Simulation summary

formula	space group	system	theory	result
Ca4 P2 Te1	No. 227	at 600 K	r²SCAN+rVV10	frequency below which heat is carried (50%) 42 cm-1; frequency below which heat is carried (90%) 130 cm-1
Dy3 Ga2 Ni6	No. 229	-	r2SCAN	mean on site force constant (Dy) 114 N/m; mean on site force constant (Ni) 104 N/m; mean on site force constant (Ga) 131 N/m
CdC2O4	P21/c	-	r2SCAN	isochoric specific heat at 298 K 0.533 J/(g K)
As2 Ir2 La1	No. 129	-	r2SCAN	nearest neighbours (Ir–As) 2.45 Å; nearest neighbours (La–As) 3.27 Å